Computed values

When the (010) surface of Zn2AlSbTe2 (Cc) is calculated with r2SCAN+rVV10, the E_surf is 0.5 J/m².